Calculated properties

With HSE06+BSE, we obtain for MgHgF4 (space group P4/mmm) a binding energy of the first direct exciton of 1.233 eV, a reflectance R at λ = 589 nm of 6.767 % and a refractive index at 589 nm of 1.703. With PBEsol, we obtain for ZrMo$_{2}$CN$_{2}$ (space group Imm2) a min. optical phonon freq. at Γ (imag. as negative) of -148.9 cm^-1. Calculations on LiCdPTe4 (space group I-4) (-1.6% uniaxial strain along [110]) with PBEsol yield a mean atomic volume of 32.1 Å³/atom. With HSE06, we obtain for Li$_{2}$SrTiO$_{4}$ (space group I-42m) (in the unit cell of Li$_{2}$BaTiO$_{4}$) a computed direct band gap of 6.421 eV. With r2SCAN, we obtain for Cs$_{2}$K$_{2}$Cu$_{3}$Ag (space group Pmm2) a computed energy band gap of 0.00 eV. With HSE06, we obtain for HfTaRh2 (space group P-1) a computed energy band gap of 0.00 eV. With GFN1-xTB (tight binding), we obtain for InGaN$_{2}$ (space group P-4m2) ((100)-plane biaxial strain: -1%) a mean atomic volume of 14.7 Å³/atom. With EAM (force field), we obtain for AgNi$_{7}$ (space group P4/mmm) a mean atomic volume of 11.8 Å³/atom. Calculations on Si$_{4}$SeS$_{5}$O$_{2}$ (space group P1) with GW (G₀W₀@r2SCAN) yield a computed energy band gap of 5.00 eV. Calculations on Sr$_{8}$Co$_{3}$Ru (space group Pm-3m) with PBEsol yield a C$_{44}$ of 3.92 GPa, a largest local magnetic moment (spin contribution) of 0.903 μ_B and a ν$_{H}$ of 0.274. With HSE06, we obtain for SrCaSe$_{6}$ (space group P-4) a computed energy band gap of 1.92 eV. With r2SCAN+SOC, we obtain for PdPt$_{2}$Bi$_{2}$ (space group R-3m) ((0001)-plane biaxial strain: +1%) a DOS near E$_{F}$ (about ±0.2 eV) of 0.456 states/eV per atom, a strain-induced change in total energy of 2.087 meV/atom and an average in-plane normal stress (+ tensile, − compressive) of 1.538 GPa. With EV93, we obtain for Zn$_{6}$S$_{2}$Te$_{3}$Se (space group P1) a m$_{e}$* of 0.16 mₑ. Calculations on LuSH (space group P-6m2) with PET-OMat-S (machine-learned potential) yield a ΔE$_{f}$ of -1.52 eV/atom. Calculations on FeCuN (space group P4/nmm) (under 4 GPa pressure) with HSE06 (remark: without LO-TO splitting) yield a top zone-centre optical mode of 556 cm^-1. Calculations on BaAlAu2Ga (space group I-4m2) (on the lattice of BaMgAu2Ga) with r2SCAN yield an avg. NN distance r$_{NN}$ of 2.796 Å and a mean Al-site bond distance (CN = 4) of 2.602 Å.